Calculated properties

Within r2SCAN, a Ga atom (bonded to 4 O; 2.37 Å from the defect) at interstitial H (charge -1; as a hydroxyl; nearest metals Ga at 2.4 Å, Zn at 2.4 Å, Zn at 2.8 Å, Zn at 3.0 Å and Zn at 3.1 Å) in amorphous Ga-Zn oxide (Ga:Zn = 1:5) (remark: not checked against measurements; a learned potential made the glass; metals trap two of the electrons, and in HSE06 such forms are almost never as stable as charge +1; includes a lasting rearrangement of the glass; without the cell's charged background, about 0.2 eV higher per unit of positive charge; with the core hole its sign may differ) is found to have an initial-state Ga 1s binding-energy shift (relative to its element's mean in the defect-free film) of 0.30 eV and an initial-state Ga 1s binding-energy shift (relative to the same atom without the defect) of 0.11 eV.
Within PBEsol on HSE06 geometries, La on Hf's site next to La on Hf's site in HfO2 (space group Pca21) (charge -1, spin 1/2, about C1 symmetry, nucleus: Hf with 7 O at 2.10 to 2.15 Å, 2.13 Å from the atom with the most spin) (remark: this charge is never the stable one; the defect's images may have set the spin's place; the electron may be partly the host's own) is found to have a net spin on the atom (in its Voronoi cell) of -0.005 electrons.
Within HSE06, the nitrogen vacancy with an added fluorine atom near the interface of Si3N4 deposited on the polar faces of GaN (1.4 Å inside GaN from interface 1, Si3N4/GaN on the (0001) Ga face) (remark: one site in one model; this method missed its lab check) is found to have a transition level above valence band of GaN (+2/0) of 2.62 eV.
Within PBEsol, amorphous solid Ru36Al24N40 (rapidly cooled from the liquid state) (remark: some light atoms bonded to each other; its elements have begun to separate, so it may depend on the cell's size; a learned potential made the glass) is found to have a density of states at the Fermi level of 0.47 states/(eV atom).
Within PBEsol ΔSCF on r2SCAN+rVV10 geometries, a surface Ga atom (bonded to 4 O; 1.8 Å below the adsorbate-free surface's top heavy atom) beside reacted Si2Cl6 (split into Cl4Si2 (on O) and 2 × Cl (on Ga)) on adsorbate-free β-Ga2O3(010) (at a coverage of 0.73/nm²) (remark: its lab check passed, but had no case like this; the surface is metastable, as it has a lower form; its calibration, in a metal, may not carry over; other products may be lower) is found to have a core-level Ga 2p3/2 binding energy (from the vacuum level of the adsorbate-free surface, calibrated to one measured line) of 1123.70 eV.
CCCC(CF2)O on Al/Cu-terminated θ-CuAl2(101) was studied in rev-vdW-DF2 (remark: the surface itself rearranges), where its net Bader charge on the adsorbate equals -2.51 e, its work function change on adsorption (one adsorbate per 1.41 nm²) equals 0.28 eV and its highest harmonic wavenumber of the adsorbate equals 1721 cm-1.
Within r2SCAN ΔSCF, an O atom (neighbours Zn at 1.91 Å (which has 4 O), Zn at 1.98 Å (5 O), In at 2.06 Å (3 O); 1.89 Å from the defect) at an O vacancy with one H 4.2 Å away (charge -1; as H on metal; the missing O was bonded to 2 In and 2 Zn; the metals nearest to the vacant site are In at 1.6 Å, Zn at 2.0 Å, Zn at 2.5 Å, In at 3.1 Å and Zn at 3.3 Å) in non-crystalline In-Zn oxide of metal composition In:Zn = 1:2 (remark: not checked against measurements; a learned potential made the glass; it may ionize in a larger cell; metals trap two of the electrons, and in HSE06 such forms are almost never as stable as charge +1; without the cell's charged background, about 0.2 eV higher per unit of positive charge) is found to have a core-level O 1s binding-energy shift (relative to its element's mean in the defect-free film) of -1.01 eV.
Within r2SCAN, Ni at the (11-21)[1-100] symmetric tilt grain boundary in hcp Ru (1.19 solute atoms per nm²) (remark: this method missed its lab check) is found to have a segregation energy from its most stable site in bulk Ru (negative if bound) (most stable site) of -0.41 eV.
cyclo[CH(CH2CH3)CH2CH2CH2CH2](ads) on RuAl(110), Al/Ru-terminated was studied in detailed balance with unit sticking on optB88-vdW//rev-vdW-DF2 (remark: the same calculation in rev-vdW-DF2 missed its lab check on binding energies), where its log10 of the desorption rate constant in s⁻¹ (200 °C) equals 5.8, its log10 of the desorption rate constant in s⁻¹ (300 °C) equals 7.8 and its log10 of the desorption rate constant in s⁻¹ (400 °C) equals 9.2.
An In atom (bonded to 6 O; 3.66 Å from the defect) at an O vacancy holding two H (charge 0; as two H on metals; the missing O was bonded to 2 In and 1 Ga; nearest metals Ga at 1.9 Å, Ga at 2.7 Å, In at 2.9 Å, Ga at 3.2 Å and In at 3.3 Å) in non-crystalline In-Ga oxide of metal composition In:Ga = 1:2 was studied in r2SCAN (remark: not checked against measurements; a learned potential made the glass; with the core hole its sign may differ), where its initial-state In 1s binding-energy shift (relative to its element's mean in the defect-free film) equals -0.74 eV and its initial-state In 1s binding-energy shift (relative to the same atom without the defect) equals -0.25 eV.
Within transition-state theory with Eckart tunneling on ωB97M-V//ωB97X-D3(BJ), the gas-phase oxidative addition Ru(C2H5)Cp(CO) + PH3 → RuH(C2H5)(PH2)Cp(CO) (remark: this method missed its lab check on rates; overstated, as the saddle lies below the reactants; may be far slower at low pressure) is found to have a log10 of the reaction probability per collision (100 °C, high-pressure limit) of -5.4, a log10 of the reaction probability per collision (200 °C, high-pressure limit) of -5.2, a log10 of the reaction probability per collision (300 °C, high-pressure limit) of -5.0 and a log10 of the reaction probability per collision (400 °C, high-pressure limit) of -4.9.
A Br atom (bonded to H, and to 2 W of the surface) of intact adsorbed HBr on clean W(110) surface (at a coverage of 0.88/nm²) was studied in RPBE ΔSCF on r2SCAN+rVV10 geometries (remark: its lab check passed, but had no case like this; at best metastable, as a reacted form is lower), where its core-level Br 3d5/2 binding energy (from the Fermi level, calibrated to one measured line) equals 71.00 eV.
The band of the rock of CH3 bonded to N (mixed with the antisymmetric N-C stretch of CH3 bonded to N; bend of OH bonded to Si; the 3rd highest in wavenumber of 3 such; one mode per cell) at the reacting site before the step O-Mo(NMe2)3* → O-MoH(NMe2)2* + MeN=CH2 (earlier: Mo(NMe2)4 binds at O-H and loses NMe2 as HNMe2) on α-cristobalite SiO2(101) surface with 4.9 single silanol groups per nm² (1.6 nm² per periodic cell) was studied in PBEsol (remark: not checked against measurements), where its infrared intensity (per cell, field normal to the surface) equals 1.2 km/mol.
Within r2SCAN with HSE06 band edges, P at an interstitial site (P_{i}) in ordered AlSb0.125As0.875 (space group F-43m, #216) (alloy with an ordered atomic arrangement) (remark: a lower state may be missing; a further charge may be stable) is found to have a lowest stable charge of -1 e.
An O atom (bonded to 1 In, 1 Ga and 1 Zn; 3.18 Å from the defect) at an O vacancy holding one H (charge -1; as H on metal; the missing O was bonded to 1 Ga and 3 Zn; nearest metals Zn at 1.5 Å, Ga at 1.7 Å, Zn at 2.0 Å, Zn at 2.3 Å and Ga at 3.4 Å) in amorphous oxide with a metal composition of In:Ga:Zn = 1:3:6 was studied in r2SCAN (remark: such values missed their lab check; a learned potential made the glass; metals trap two of the electrons, and in HSE06 such forms are almost never as stable as charge +1), where its quadrupole coupling C_Q of ¹⁷O equals 5.49 MHz and its field-gradient asymmetry η equals 0.31.
a single platinum adatom at an A-type step, with its square microfacet, on Zn(0001) was studied in transition-state theory on r2SCAN+rVV10 (remark: this method missed its lab check on barriers; the adatom is metastable, as it's lower once it enters or rearranges the surface; probably depends on the cell's size; the prefactor is assumed, and may be tenfold off), where its rate per path of hopping along the step's foot (25 °C) equals 2.7e+10 s⁻¹, its rate per path of hopping along the step's foot (100 °C) equals 1e+11 s⁻¹ and its rate per path of hopping along the step's foot (250 °C) equals 4.9e+11 s⁻¹.
Within RPBE on rescaled PBEsol geometries, a kink in the close-packed type-B ledge, whose riser is a triangular microfacet, on the (111) surface of Ir (space group Fm-3m, #225) (calculated on vicinal (17 19 9) with 7.8 Å wide terraces and a kink–kink distance of 12.2 Å, no reconstruction) (remark: the same calculation in r2SCAN+rVV10 missed its lab check; not converged with the slab's thickness or the k-mesh) is found to have a kink formation energy of 308 meV, a mean distance between thermal kinks (estimated at 25 °C for independent kinks) of 22000 nm, a mean distance between thermal kinks (estimated at 200 °C for independent kinks) of 260 nm and a mean distance between thermal kinks (estimated at 400 °C for independent kinks) of 28 nm.
Within transition-state theory on ωB97M-V//r2SCAN+rVV10, the ligand transfer F* + AlCl(CH3)2 → CH3* + AlFCl(CH3), which hands CH3 to a top Sr atom (originally bonded to 7 F) on SrF2(111) (1.29 nm² cell) (remark: r2SCAN+rVV10 missed its lab check on barriers; a higher saddle may lie on the way; the products lie above the transition state) is found to have a log10 of the rate constant of crossing the barrier in s⁻¹ (from the adsorbed state, 150 °C) of -16.4, a log10 of the rate constant of crossing the barrier in s⁻¹ (from the adsorbed state, 250 °C) of -10.9 and a log10 of the rate constant of crossing the barrier in s⁻¹ (from the adsorbed state, 350 °C) of -7.1.
The Y-Zr pair (YLa–ZrLa) in hexagonal La2O3 (space group P-3m1, #164) (charge +1, on the O site with 4 La at 2.37 to 2.45 Å, atom: Zr with 6 O at 2.11 to 2.21 Å, part of the defect) was studied in r2SCAN, where its Bader charge of Zr (ground state) equals 2.60 e.
an O-Al2 dangling bond near the amorphous-Al2O3/monolayer-MoS2 heterointerface (1.2 Å into the amorphous Al2O3 from interface 1, total charge 0, reaction: O-H → bare O + H on a nearby anion) was studied in RPBE (remark: one path at one site in one model; not checked against measurements), where its forward barrier equals 0.10 eV.
An O atom (bonded to 2 Si at 1.61 to 1.63 Å with an angle of 159°; 2.3 Å from the defect's centre; 0.1 Å into the Si0.75Ge0.25 from the Si0.75Ge0.25/SiO2 interface at the channel's lower face) at a Si dangling bond (backed by two Ge and one O) with added S (charge 0; spin moment 1 μB; 0.8 Å into the amorphous SiO2 from the Si0.75Ge0.25/SiO2 interface at the channel's lower face) in a stack of HfO2/SiO2 on strained Si0.75Ge0.25(001) lattice-matched in plane to Si was studied in r2SCAN ΔSCF on HSE06 geometries (remark: atoms' shifts narrowly missed their lab check; one small model of the interface; the alloy is an ordered stand-in; the mean of any spin-split line), where its core-level O 1s binding-energy shift (relative to the same atom without the defect) equals -0.61 eV.
The etch step CF4(g) → CF3 (on 1 Pt) + F (on 1 Pt) (CF4 breaking its C-F bond) on clean Pt(111) surface (1.07 nm² slab cell) was studied in r2SCAN+rVV10 (remark: its electronic state is in doubt), where its F-C distance at the transition state (a bond that the reaction breaks) equals 2.32 Å and its lower bound on the transition state's imaginary frequency equals 144 cm-1.
the reaction HCOOH* → COOH* + H* on Rh(211) precovered with 9.4 CO per nm² (1.07 nm² cell) was studied in rev-vdW-DF2 (remark: this method missed its lab check on clean surfaces' barriers; the barrier may be too high, as the path starts above the reactants' lowest state), where its activation barrier from the adsorbed reactant equals 0.98 eV and its energy of the transition state less that on the clean surface, both relative to the gas equals 1.06 eV.
Within r2SCAN+rVV10//rev-vdW-DF2, the reaction Ti(N(CH3)2)2Cl2* + Si* → Ti(N(CH3)2)2Cl* + SiCl* on Si-terminated C54-TiSi2(111) precovered with 8.8 Si per nm² (1.82 nm² cell) (remark: the same calculation in rev-vdW-DF2 missed its lab check on clean surfaces' barriers; the search may have missed a lower arrangement of the layer; the barrier may be too low, as DFT didn't follow the whole path) is found to have an activation barrier from the separately adsorbed reactants of 0.15 eV.
layered hexagonal (held flat) ZnO with Zr on 4.17% of the cation sites and compensating vacancies on 4.17% of the cation sites (stress-free, one quasi-random Zn44Zr2O48 cell) was studied in r2SCAN+rVV10 (remark: not checked against measurements), where its energy relative to the wurtzite phase equals 73.6 meV per formula unit.
the reaction Si2H6* → SiH3SiH2* + H* on Co/Si-terminated CoSi(100) precovered with 3.4 CH2CHCH2 per nm² (1.17 nm² cell) was studied in harmonic transition-state theory on RPBE//rev-vdW-DF2 (remark: the layer rearranges into a higher form than its reference, and a lower one may exist; an adsorbed state may be short-lived; it may split as it lands), where its log10 of the forward rate constant in s⁻¹ (200 °C) equals 12.4, its log10 of the forward rate constant in s⁻¹ (300 °C) equals 12.6 and its log10 of the forward rate constant in s⁻¹ (400 °C) equals 12.7.
Within r2SCAN-D4/SMD//B3LYP-D4, aqueous germanium–germanium bond oxidation in the Ge(GeH3)3–GeH3 cluster model of Ge with ClO⁻ as the oxidant (oxidation by a one-step mechanism, 1 mol dm⁻³ etchant, 3 explicit water molecules added) (remark: this method missed its lab check; the change with temperature is unreliable; only the oxidant's O transfer was searched, and its Cl transfer may be much faster; ωB97M-V's barriers for Ge and SiGe are far above those from measured etch rates) is found to have a log10 of the Eyring rate per bond in s⁻¹ (80 °C, 1 mol/L of etchant) of 0.0.
Within r2SCAN, In2O3:Ge (Ia-3, [Ge] = 4.8×10²⁰ cm⁻³, 1.56% of In sites) (charge-neutral periodic doping, site bonded to 6 oxygen atoms, cell fixed to the undoped r2SCAN lattice, dopant site symmetry -3, no spin-orbit interaction) (remark: the same calculation in HSE06 missed its lab check; another form is close in energy, and other methods may prefer it) is found to have a Fermi level above the valence band edge of 2.441 eV, a rise of the absorption edge of 0.803 eV, an optical effective mass of the electrons of 0.329 m_e and a unscreened plasma energy of 1.41 eV.
Within harmonic transition-state theory on r2SCAN+rVV10//rev-vdW-DF2, SiHCl3* scission to SiHCl2* + Cl* on Si-terminated PtSi (011) (axis convention b < a < c) precovered by 15.8 Si nm⁻² (slab cell with a surface area of 1.58 nm²) (remark: the same calculation in rev-vdW-DF2 missed its lab check on clean surfaces' barriers; the surface itself rearranges; the layer rearranges into a lower form than its reference; the layer rearranges into a higher form than its reference, and a lower one may exist; the search may have missed a lower arrangement of the layer; the saddle is mainly another motion than the bond's breaking) is found to have a log10 of the backward rate constant in s⁻¹ (300 °C, per site at unit coverages) of -0.9.
substitutional Ru on Si sites at the MoSi2(110)/TaN(0001) interface (tetragonal MoSi2, Ta-terminated WC-type TaN) (A = 0.71 nm² per solute, coincidence lattice of 4:9 surface meshes, azimuthal rotation 0.1°, TaN strained by 2.8% and 2.5%) was studied in PBEsol (remark: not checked against measurements; an idealized interface, with no sites tried inside the TaN), where its segregation energy from a substitutional site in bulk MoSi2 (negative if bound) (most stable site) equals -3.11 eV.
Within r2SCAN, As substituting for Si at the Σ3 (111)[1-10] symmetric tilt grain boundary in diamond-cubic Si (substituting on the most open Si site, charge 0, one solute atom per 1.16 nm²) (remark: not checked against measurements; a carrier is delocalized, so it depends on the cell's size) is found to have a segregation energy from a substitutional site in bulk Si (negative if bound) of -0.01 eV.
the bond-breaking step SiH(CH3)3* → Si(CH3)3* + hydrogen adatom on molybdenum (110) with a preadsorbed (CH3)3CN density of 2.9 nm⁻² (slab cell with a surface area of 1.75 nm²) was studied in harmonic transition-state theory on RPBE//rev-vdW-DF2 (remark: any barrier to entering the layer is left out; the saddle is mainly another motion than the bond's breaking; may be too fast, as any rise to the separated fragments isn't counted), where its log10 of the reaction probability per collision from the gas (300 °C, if the layer doesn't block it) equals -25.4.